Calculated properties

compound & symmetry & method & lowest q = 0 optical phonon frequency ν_opt (minus sign if imaginary) [cm-1] \\
\hline
AuPdZn & I4mm, #107 & HSE06 & 100.6 \\
CdSe2Te2Zn3 & Pm, #6 & PET-MAD-S 1.6 (machine-learned potential) & 43.27 \\
CuSbTe2 & Pnma, #62 & PBEsol & 18.67 \\
AuClCs2 & R3m, #160 & PBEsol & 42.49 \\